Calculations on one impact of a neutral 25 eV Xe atom on F-passivated 2×1 Si(100) surface with each dimer atom capped by a single F (impinging along the normal, aimed 0.1 Å from the highest Si, with the line 0.59 Å from an F atom 1.5 Å over the top and 0.10 Å from an Si atom in the top level, surface at 0 K) with r²SCAN (remark: not checked against measurements; one trajectory, not a mean) yield a post-impact energy of the relaxed slab and all species leaving it, kinetic energy excluded, with respect to the original slab and the isolated projectile of 6.74 eV.
With RPBE on r²SCAN geometries, we obtain for one impact of a neutral 50 eV Ar atom on α-cristobalite SiO2(101) with 4.9 F per nm² (incident along the normal, on a line that passes 0.67 Å from F 0.9 Å above the top and 1.21 Å from Si 0.6 Å below the top, slab at 0 K) (remark: not checked against measurements; one trajectory, not a mean) a post-impact energy of the relaxed slab and all species leaving it, kinetic energy excluded, with respect to the original slab and the isolated projectile of 3.15 eV.
With r²SCAN+rVV10, we obtain for a Cl atom (bonded to Hf, and to Pt of the surface; one of 3 alike) of intact adsorbed HfCl4 on uncovered (111) face of platinum (at a coverage of 0.94/nm²) a bond distance R(Cl–Hf) of 2.51 Å, a distance from adsorbate Cl to the bonded surface Pt atom of 2.42 Å and a vertical distance above the highest heavy atom of the adsorbate-free surface of 2.5 Å.
Calculations on a Ga atom (bonded to 4 O; 3.41 Å from the defect) at an O vacancy with one H 2.2 Å away (charge -1; as H on metal; the missing O was bonded to 2 Ga and 1 Zn; the metals nearest to the vacant site are Ga at 1.6 Å, Ga at 1.7 Å, Zn at 2.4 Å, Ga at 3.0 Å and Ga at 3.1 Å) in amorphous Ga-Zn oxide (Ga:Zn = 5:1) with LAK on r²SCAN geometries (remark: such values missed their lab check; a learned potential made the glass; metals trap two of the electrons) yield a quadrupole interaction constant C_Q of the ⁷¹Ga nucleus of 10.9 MHz.
With binary-encounter-Bethe (BEB) theory on G0W0 levels//ωB97X-D3(BJ), we obtain for gaseous ZrCl2 (name: zirconium dichloride) (remark: not checked against measurements) a maximum total EI cross section of 12.5 Å² and an energy of the electron-impact ionisation cross-section maximum of 64 eV.
Calculations on the gas-phase protolysis MoCl4 + CH3CH2OH → Mo(CH3CH2O)Cl3 + HCl with transition-state theory with Eckart tunneling on ωB97M-V//ωB97X-D3(BJ) (remark: this method missed its lab check on rates; overstated, as the saddle lies below the reactants) yield a log₁₀[k_∞(100 °C)/(cm³ molec⁻¹ s⁻¹)] of -13.4, a log₁₀[k_∞(200 °C)/(cm³ molec⁻¹ s⁻¹)] of -13.6, a log₁₀[k_∞(300 °C)/(cm³ molec⁻¹ s⁻¹)] of -13.7 and a log₁₀[k_∞(400 °C)/(cm³ molec⁻¹ s⁻¹)] of -13.7.
With LAK on r²SCAN geometries, we obtain for Al-site-doped AlSb (F-43m) with 2.7×10²⁰ Sn atoms per cm³ (1.56% of that sublattice) (ordered doping with neutral centers, lattice parameters constrained to undoped r2SCAN+rVV10 values, excluding spin-orbit coupling) (remark: not checked against measurements) a computed host bandgap before doping of 1.645 eV.
Calculations on Si-substituted anatase TiO2 (I41/amd) ([Si] = 9.1×10²⁰ cm⁻³, 3.12% of Ti sites) (neutral dopants on a regular lattice, r2SCAN cell of the dopant-free crystal, SOC off) with LAK on r²SCAN geometries (remark: not checked against measurements) yield a ΔE_VBM (doped minus undoped, host cores aligned) of 0.025 eV, a fraction of spectral weight preserved at the valence band edge of 98 %, a projection of the VBM state onto Si of 0.0 %, a dopant-induced CB edge shift (host-core reference) of 0.036 eV, an unfolded spectral weight of the conduction band minimum of 95 % and an atom-projected weight of Si at the conduction band edge E_C of 0.0 %.